Computed values

r²SCAN predicts that the Y_Hf defect in cubic Ru7Hf4Ge6 [Im-3m] (on 1 of 8 sublattice sites) has a near-Fermi-level density of states (DOS, window half-width ≈ 0.4 eV) of 0.494 states/eV per atom.
optB88-vdW predicts that the neutral H_i defect in cubic In2Sc6N [Fm-3m] (periodic cell with 36 atoms) has a near-Fermi-level density of states (DOS, window half-width ≈ 0.4 eV) of 0.925 states/eV per atom.
AM05 predicts that Fe substituting for Ru in La2RuNi3Si4 [P-4m2] (1 in 4) has a near-Fermi-level density of states (DOS, window half-width ≈ 0.4 eV) of 0.546 states/eV per atom.
HSE12s+SOC gives the Ga_Si defect (next to 1 Mo, 5 Si, 2 V and 2 W) in monoclinic MoWV2Si8 [P2/m] (on 1 of 16 sublattice sites) a near-Fermi-level density of states (DOS, window half-width ≈ 0.4 eV) of 0.295 states/eV per atom.
SOGGA predicts that the Pb_In defect in tetragonal InIr2W [P4/mmm] (on 1 of 8 sublattice sites) has a near-Fermi-level density of states (DOS, window half-width ≈ 0.4 eV) of 0.467 states/eV per atom.
HSE gives a Br atom occupying an As lattice site in NiAs-type aluminum arsenide [P6$_3$/mmc] (1/24 substitution) a near-Fermi-level density of states (DOS, window half-width ≈ 0.4 eV) of 0.100 states/eV per atom.
LDA gives rhombohedral V3Zr4N7 [R3m] a near-Fermi-level density of states (DOS, window half-width ≈ 0.4 eV) of 0.577 states/eV per atom.
HSE predicts that the K_Ba defect (site 1 of 2) in orthorhombic LaBa3Te4 [Cmmm] (on 1 of 12 sublattice sites) has a near-Fermi-level density of states (DOS, window half-width ≈ 0.4 eV) of 0.265 states/eV per atom.
GGA-PBEsol gives monoclinic Ni2CoFe5 [P2/m] (two widely spaced dopants) a near-Fermi-level density of states (DOS, window half-width ≈ 0.4 eV) of 0.996 states/eV per atom, a spin polarization P close to the Fermi level of -40.58 %, a total spin magnetic moment of the cell of 31.5 Bohr magnetons, a largest atomic spin magnetic moment of 2.592 Bohr magnetons and an E_int of the pair (< 0 for attraction) of 0.002 eV.
HSE predicts that the neutral v_Ta defect (site 4 of 5) in trigonal VTa5CN5 [P3m1] (periodic cell with 48 atoms) has a near-Fermi-level density of states (DOS, window half-width ≈ 0.4 eV) of 0.161 states/eV per atom.
GGA-PBEsol gives the N_O defect (4-fold site) in orthorhombic Cu3FeO6 [Cmmm] (on 1 of 18 sublattice sites) (remark: not the ground state) a near-Fermi-level density of states (DOS, window half-width ≈ 0.4 eV) of 0.582 states/eV per atom, a spin polarization P close to the Fermi level of 7.36 %, a total spin magnetic moment of the cell of 7.945 Bohr magnetons and a largest atomic spin magnetic moment of 2.788 Bohr magnetons.
LDA gives a neutral Sc vacancy (13-fold site) in Sc8Se [P-62m] (27-atom cell) a near-Fermi-level density of states (DOS, window half-width ≈ 0.4 eV) of 1.352 states/eV per atom.